DFT results

1. CaF6SrV (P-31c, trigonal): r2SCAN+U mean net atomic charge of Sr from Bader analysis 1.75 e, mean net atomic charge of Ca from Bader analysis 1.67 e, mean net atomic charge of V from Bader analysis 1.61 e, mean net atomic charge of F from Bader analysis -0.84 e
2. AsLa3O7 (Cmcm, orthorhombic): r2SCAN mean net atomic charge of La from Bader analysis 2.14 e, mean net atomic charge of As from Bader analysis 2.75 e, mean net atomic charge of O from Bader analysis -1.31 e
3. melilite-type Ge2MnO7Sr2: r2SCAN+U mean net atomic charge of Sr from Bader analysis 1.68 e, mean net atomic charge of Mn from Bader analysis 1.49 e, mean net atomic charge of Ge from Bader analysis 2.39 e, mean net atomic charge of O from Bader analysis -1.37 e
4. B6Ba3Ge2O16 (P-1, triclinic): r2SCAN mean net atomic charge of Ba from Bader analysis 1.68 e, mean net atomic charge of Ge from Bader analysis 2.49 e, mean net atomic charge of B from Bader analysis 2.43 e, mean net atomic charge of O from Bader analysis -1.54 e
5. LaBi5 (Cmmm): r2SCAN+rVV10 mean net atomic charge of La from Bader analysis 1.39 e, mean net atomic charge of Bi from Bader analysis -0.28 e
6. Cd5TeS4 (R3m): r2SCAN+rVV10 mean net atomic charge of Cd from Bader analysis 0.87 e, mean net atomic charge of Te from Bader analysis -0.60 e, mean net atomic charge of S from Bader analysis -0.93 e
7. Cl9NpTe (P-1, triclinic): r2SCAN+rVV10 mean net atomic charge of Np from Bader analysis 2.34 e, mean net atomic charge of Te from Bader analysis 1.88 e, mean net atomic charge of Cl from Bader analysis -0.47 e
8. Zr2CBi (P63/mmc): r2SCAN mean net atomic charge of Zr from Bader analysis 1.60 e, mean net atomic charge of C from Bader analysis -2.25 e, mean net atomic charge of Bi from Bader analysis -0.96 e